Calculated properties

With r²SCAN, we obtain for Ta6SnSb in Pm-3 an unscreened intraband plasma energy of 3.33 eV, a solar absorptance of an opaque sample of 44 %, a visible light transmission (VLT) through a 10 nm film of 19 % and a mean imaginary dielectric constant ε₂ due to interband transitions at wavelengths of 800 to 2500 nm of 35.
Calculations on orthorhombic ZnSnN2 in Pna2_1 with r²SCAN+SOC yield a hole-band spin splitting of 0.00 meV, a VB spin-splitting coefficient α of 0.09 eV Å and a spin-orbit-induced spin splitting in the conduction band of 0.00 meV.
Calculations on LaAu2GaGe in P4/nmm with r²SCAN yield a Ga 4s orbital occupancy per atom of 1.2, an occupied Ga 4s band center relative to the Fermi level of -6.61 eV, a Ga 4p orbital occupancy per atom of 2.3, an occupied Ga 4p band center relative to the Fermi level of -3.27 eV, a Ge 4s orbital occupancy per atom of 1.5 and an occupied Ge 4s band center relative to the Fermi level of -8.86 eV.
With r²SCAN, we obtain for PaPuGa6 in P-6m2 an average QTAIM atomic volume of Pa of 22.7 Å3, an average QTAIM atomic volume of Pu of 21.4 Å3 and an average QTAIM atomic volume of Ga of 18.4 Å3.
Calculations on Zr2SnSb2 in P4/mbm with r²SCAN yield an enthalpy of formation of -0.55 eV atom⁻¹.
With r²SCAN shifted to the HSE06 gap, we obtain for AgZnGaF6 in P-31c an ordinary refractive index at 589 nm of 1.51 and a real part of the refractive index for E ∥ c at 589 nm of 1.50.
Calculations on SrPdCuAs2 in P4/nmm with r²SCAN yield an imaginary dielectric function ε2 (interband only) at 3 eV of 6.6 and an imaginary dielectric function ε2 (interband only) at 5 eV of 6.7.
Calculations on Hf6SnSb2 in P-62m with r²SCAN yield a reflectance at 450 nm of 41 %, a reflectance at 550 nm of 61 %, a reflectance at 633 nm of 62 % and a reflectance at 650 nm of 63 %.
With r²SCAN, we obtain for Sr6Ag2Ga in Fmmm an Ag 4d orbital occupancy per atom of 9.9, an occupied Ag 4d band center relative to the Fermi level of -4.87 eV, a Ga 4s orbital occupancy per atom of 1.7, an occupied Ga 4s band center relative to the Fermi level of -5.64 eV, a Ga 4p orbital occupancy per atom of 3.5 and an occupied Ga 4p band center relative to the Fermi level of -0.92 eV.
With r²SCAN+rVV10, we obtain for RuI3Br in P2_1/m a Ru-site μ_spin magnitude (incl. SOC) of 1.06 Bohr magnetons.
With r²SCAN, we obtain for Nb3Ru5 in Cmmm an average QTAIM atomic volume of Nb of 12.5 Å3 and an average QTAIM atomic volume of Ru of 16.8 Å3.
Calculations on Hg2Tl7 in P-3m1 with r²SCAN yield a density of states at the Fermi level of 0.39 per eV per atom.